DFT results

wurtzite GaN with Mg on 8.33% of the cation sites and Zr on 8.33% of the cation sites, (0001) film at 0% biaxial strain, one quasi-random Ga40Mg4Zr4N48 cell, uniform polarization reversal through the layered hexagonal structure by r2SCAN+rVV10 (remark: this method missed its lab check; real films switch at far lower fields) → intrinsic coercive field for forward switching, from the steepest slope of the energy path 35.3 MV/cm, ideal coercive field from the steepest point of the switching energy profile, backward 35.1 MV/cm
cerium-doped ZrO2 in the polar Pca2_1 phase, Ce on 12.5% of cation sites, biaxially strained (-2%) (111) film, single Zr28Ce4O64 SQS, coherent polarization reversal, O-crossing path through Pbcm (cation planes traversed) by DFT-r2SCAN (remark: the same calculation in r2SCAN+rVV10 missed its lab check; real films switch at far lower fields) → intrinsic coercive field for forward switching, from the steepest slope of the energy path 13.0 MV/cm, ideal coercive field from the steepest point of the switching energy profile, backward 12.4 MV/cm
polar orthorhombic (Pca21) ZrO2 with Sc on 6.25% of the cation sites and Cl on 3.12% of the anion sites, stress-free, one quasi-random Zr30Sc2O62Cl2 cell, uniform polarization reversal through the tetragonal structure by DFT-PBEsol (remark: the same calculation in r2SCAN+rVV10 missed its lab check; real films switch at far lower fields) → intrinsic coercive field for forward switching, from the steepest slope of the energy path 11.5 MV/cm, ideal coercive field from the steepest point of the switching energy profile, backward 9.2 MV/cm
polar orthorhombic (Pca21) HfO2 with Ca on 3.12% of the cation sites, compensating vacancies on 1.56% of the O sites and uncompensated vacancies on 3.12% of the O sites, stress-free, one quasi-random Hf31CaO61 cell, uniform polarization reversal with the polar and spacer layers swapping roles by DFT-PBEsol (remark: the same calculation in r2SCAN+rVV10 missed its lab check; real films switch at far lower fields) → intrinsic coercive field for forward switching, from the steepest slope of the energy path 14.5 MV/cm, ideal coercive field from the steepest point of the switching energy profile, backward 9.1 MV/cm
polar orthorhombic (Pca21) HfO2 with Y on 6.25% of the cation sites and compensating vacancies on 1.56% of the O sites, biaxially strained (-1%) (001) film, single Hf30Y2O63 SQS, coherent polarization reversal, O-crossing path through Pbcm (cation planes traversed) by r2SCAN+rVV10 (remark: this method missed its lab check; real films switch at far lower fields) → intrinsic coercive field for forward switching, from the steepest slope of the energy path 19.2 MV/cm, ideal coercive field from the steepest point of the switching energy profile, backward 18.8 MV/cm
wurtzite Al0.67Sc0.33N carrying Zn on the cation sublattice at 4.17% site occupancy and O on the anion sublattice at 4.17% site occupancy, unstressed, one Al30Sc16Zn2N46O2 SQS, uniform polarity inversion across the flat-layer hexagonal state by DFT (LDA) (remark: the same calculation in r2SCAN+rVV10 missed its lab check; real films switch at far lower fields) → intrinsic coercive field for forward switching, from the steepest slope of the energy path 8.1 MV/cm, ideal coercive field from the steepest point of the switching energy profile, backward 8.2 MV/cm
wurtzite-type AlN with magnesium substituted on 16.7% and hafnium on 16.7% of the cation sites, biaxially strained (-2%) (0001) film, single Al32Mg8Hf8N48 SQS, coherent polarization reversal through the layered hexagonal phase by DFT (LDA) (remark: the same calculation in r2SCAN+rVV10 missed its lab check; real films switch at far lower fields) → intrinsic coercive field for forward switching, from the steepest slope of the energy path 31.3 MV/cm, ideal coercive field from the steepest point of the switching energy profile, backward 30.6 MV/cm
La-doped ferroelectric HfO2 (Pca21, 12.5% cation substitution, 3.12% of O sites vacant for charge compensation) with dopants filling adjacent (001) cation planes one after another, mechanically free, Hf28La4O62 cell, homogeneous polarization reversal along the pathway through the tetragonal polymorph by DFT (LDA) (remark: the same calculation in r2SCAN+rVV10 missed its lab check; the polar phase is strongly distorted; the tetragonal structure is no minimum here, so the path may pass by others; real films switch at far lower fields) → intrinsic coercive field for forward switching, from the steepest slope of the energy path 20.1 MV/cm, ideal coercive field from the steepest point of the switching energy profile, backward 6.1 MV/cm
La,Sc-codoped polar orthorhombic (Pca2_1) ZrO2 with La on 3.12% and Sc on 3.12% of the cation sites and compensating vacancies on 1.56% of the O sites, stress-free, one Zr30LaScO63 SQS, homogeneous ferroelectric reversal, oxygen shifting across the cation planes via the Pbcm phase by r2SCAN+rVV10 (remark: this method missed its lab check; real films switch at far lower fields) → intrinsic coercive field for forward switching, from the steepest slope of the energy path 14.1 MV/cm, ideal coercive field from the steepest point of the switching energy profile, backward 14.3 MV/cm
polar Pca2₁ phase of Hf0.5Zr0.5O2 with 6.25 cat.% Mg and 12.5 cat.% Ta, stress-free, single Hf13Zr13Ta4Mg2O64 special quasirandom structure, collective polarization reversal through the nonpolar tetragonal intermediate by r2SCAN+rVV10 (remark: this method missed its lab check; the tetragonal structure is distorted; real films switch at far lower fields) → intrinsic coercive field for forward switching, from the steepest slope of the energy path 10.6 MV/cm, ideal coercive field from the steepest point of the switching energy profile, backward 13.1 MV/cm
polar orthorhombic (Pca21) HfO2 with Ba on 6.25% of the cation sites and compensating vacancies on 3.12% of the O sites, biaxially strained (0%) (001) film, single Hf30Ba2O62 SQS, coherent polarization reversal, O-crossing path through Pbcm (cation planes traversed) by r2SCAN+rVV10 (remark: this method missed its lab check; real films switch at far lower fields) → intrinsic coercive field for forward switching, from the steepest slope of the energy path 18.1 MV/cm, ideal coercive field from the steepest point of the switching energy profile, backward 17.8 MV/cm
wurtzite GaN with Ca on 25% of the cation sites and Ge on 25% of the cation sites, stress-free, one quasi-random Ga24Ca12Ge12N48 cell, uniform polarization reversal through the layered hexagonal structure by r2SCAN+rVV10 (remark: this method missed its lab check; real films switch at far lower fields) → intrinsic coercive field for forward switching, from the steepest slope of the energy path 35.8 MV/cm, ideal coercive field from the steepest point of the switching energy profile, backward 36.8 MV/cm
polar orthorhombic (Pca21) Hf0.5Zr0.5O2, (011) film at +2% biaxial strain, one quasi-random Hf16Zr16O64 cell, uniform polarization reversal through the tetragonal structure by r2SCAN+rVV10 (remark: this method missed its lab check; the tetragonal structure is distorted; real films switch at far lower fields) → intrinsic coercive field for forward switching, from the steepest slope of the energy path 13.3 MV/cm, ideal coercive field from the steepest point of the switching energy profile, backward 12.7 MV/cm